First-principles data

| Crystal | Space group | System | measured | Theory | Work function [eV] |
|---|---|---|---|---|---|
| W-phase MgYZn2 | - | (110)-oriented surface | - | r2SCAN | 3.95 |
| KTbTe4 | P4/nbm | (001) surface | - | PBEsol | 1.39 |
| Ac3N2 | R-3m | (01-18)-oriented surface | - | r2SCAN | 2.37 |
| C3Cr2Ta2 | C2/m | (101)-oriented surface, spin polarization neglected | - | PBEsol | 3.91 |
| Ga3GeMn6Rh6 | R-3m | (11-20)-oriented surface | - | r2SCAN | 4.53 |
| C3Nb2Ti2 | C2/m | (001)-oriented surface | - | r2SCAN | 3.39 |
| LaTe5 | Cmcm | (041)-oriented surface | - | r²SCAN+D4 | 5.41 |
| Y2CuGe3 | Fmmm | (111) surface | - | r²SCAN+rVV10 | 4.12 |
| Al5Mn4Ru | P4/m | (310)-oriented surface | - | r2SCAN | 4.58 |
| β1-trinickel silicide | - | (221)-oriented surface, spin polarization neglected | - | r2SCAN | 4.72 |
| A15 BiNb3 | - | (211)-oriented surface | - | r2SCAN | 3.78 |
| Co7Fe3 | P4/mmm | (110)-oriented surface | - | r²SCAN+rVV10 | 5.00 |
| NaPt3Ga2 | P6/mmm | (20-21) surface | - | r2SCAN | 4.34 |
| manganese mononitride | F-43m | (110)-oriented surface | - | r2SCAN | 4.51 |
| fcc gallium | - | (111)-oriented surface | Ga (Cmce): work function 4.32 eV (polycrystal, photoelectric effect) | PBEsol | 4.05 |
| CsCl-type RhSm | - | (221)-oriented surface | - | r2SCAN | 2.99 |